1. [Cr(OH)2(H2O)4]⁺ cation in water, spin-3/2 octahedral complex: B3LYP-D4/C-PCM with no outer waters Cr–O distance to the hydroxido ligand 1.877 Å, min. Cr–water bond length 2.059 Å, d_max(Cr–OH2) 2.110 Å